compound	space group	case	functional	magnetization M [μ_B/atom]
SnCuF6	No. 2	-	r²SCAN	0.12
NbMnC	Pnc2	+3.6% uniaxial strain along [001], other dimensions held	r²SCAN	0.72
Co3Si	No. 194	ferromagnetic (0001) planes stacked antiferromagnetically	GGA-PBE	0.00
GaGd	No. 63	-	GGA-PBEsol	3.75
VMoTe2Se2	No. 156	(0001) plane strained biaxially by +1.5%, remaining dimensions unchanged	LDA	0.12
La-4310	No. 139	uniaxially strained by +1.5% along [001]	GGA-PBEsol	0.00
FeMo2	P-3m1	P-3m1 order with 67% unlike pairs	GGA-PBEsol	0.65
CrCTe	No. 31	(010) plane strained biaxially by +2%, remaining dimensions unchanged	GGA-PBE	0.72
Al2CoIr	No. 123	uniaxially strained by +2% along [110]	LDA	0.00
Cu3Co	No. 47	+3% (001) biaxial strain	GGA-PBEsol	0.38
NiPtFeMn	No. 47	-	GGA-PBE	0.00
RbMn7O12	Im-3	-	PBE+U	1.30